Simulation summary

[DFT (r2SCAN)] ordered NiGe₀.₂₅Si₀.₇₅ (#11): bulk modulus B = 172 GPa
[DFT (r2SCAN)] InAsSe (#156): magnetization M = 0.00 μB per atom
[DFT (r2SCAN)] SrTlO₂ (#65): magnetization M = 0.00 μB per atom
[DFT (r2SCAN)] TiNb3O6 (R-3): ⟨ħω_LO⟩ = 66 meV
[DFT (r2SCAN)] Cu₂Ni₅V (#139): cell volume per atom = 10.9 Å3/atom
[DFT (r2SCAN)] STGS(12-31) surface (#150): γ_surf = 1.33 J/m2
[RPA, on RPBE's structures] Pd₉Ta₂Mg(001) surface (#139): RPA adsorption energy of H = -0.07 eV, CO adsorption energy (RPA) = -0.80 eV, RPA adsorption energy of H relative to that of CO = 0.74 eV
[DFT-PBEsol] ZrTc2 (P63/mmc), (21-30) surface: γ_surf = 2.78 J/m2
[DFT (r2SCAN)] Co₂₁Re₂B₆ (#225): site magnetic moment (max.) = 2.11 Bohr magnetons, μ_0M_s = 0.99 T, magnitude of the spin polarization at the Fermi level = 56 %, energy gain of the FM state over the most stable alternative spin configuration = 19 meV per magnetic atom
[DFT (r2SCAN)] ordered TiGe₀.₅Si₁.₅ (#59): shear modulus μ = 105 GPa, Young modulus = 249 GPa
[r2SCAN+rVV10] BiNdOS₂ (#129): cell volume per atom = 22.2 Å3/atom
[r2SCAN+rVV10] Nb₃AsTe₃ (#176): magnetization M = 0.00 μB per atom
[DFT (r2SCAN)] Sn₁₁RhSr₄O₁₆ (#1) (remark: the magnetic order is undecided): site magnetic moment (max.) = 0.59 Bohr magnetons, μ_0M_s = 0.02 T, energy gain of the FM state over the most stable alternative spin configuration = -1 meV per magnetic atom
[r2SCAN+U] VMnO₄(011) surface (#15), on: anion: ΔE_H* (anion site) = -1.66 eV
[the study of a defect (r2SCAN, against HSE06's band edges)] Ca₄GeN₄ (#14), Niᵢ: defect formation energy at mid-gap under the most favorable growth conditions = 1.80 eV, formation energy of the interstitial with the Fermi level at midgap, referenced to the pure element = 1.55 eV
[r2SCAN+rVV10] As3Se2 (R-3m): cell volume per atom = 22.4 Å3/atom
[DFT (r2SCAN)] Ba2NiSi3 (P-62m): volumetric mass density = 4.73 g/cm3, energy relative to competing phases = 2 meV atom⁻¹, cohesive energy Ec = 4.34 eV atom⁻¹, density of states at the Fermi energy = 0.43 per eV per atom
[r2SCAN+U] Cu₈Sr₈ClF₃₁ (#8) (remark: the magnetic order is undecided): magnetization M = 0.00 μB per atom
[DFT (r2SCAN)] zirconium silicon sulfide (#129): elongation ratio of the Wulff shape = 1, equilibrium crystal shape (ECS) flatness = 3.69, Wulff area fraction of the main facet family = 63 %, surface energy weighted by Wulff facet area fractions = 0.746 J/m2, E_f of a 5 nm nanoparticle = -1.222 eV atom⁻¹, degree of sphericity of the equilibrium crystal habit = 0.70
[DFT (r2SCAN)] Co8Ni3 (C2/m), interstitial C: C binding energy (one added atom) = -1.22 eV, ΔV on adding one C atom = 6.7 Å^3, change in the cell's net magnetic moment due to a single carbon interstitial = -1.48 Bohr magnetons
[r2SCANh] Zn16Ti16O47Se (P1): magnetization M = 0.00 μB per atom
[DFT (r2SCAN)] Hf7SiO16 (P1), (101) surface: γ_surf = 1.26 J/m2
[r2SCAN+rVV10] LaSc4Au5 (P4/mmm): magnetization M = 0.00 μB per atom
[DFT (r2SCAN)] tarapacaite (potassium chromate(VI)), non-spin-polarized: volumetric mass density = 2.79 g/cm3, cohesive energy Ec = 4.51 eV atom⁻¹ [measured: K2CrO4 (tarapacaite, Pnma): density = 2.74 g/cm³ (synthetic)]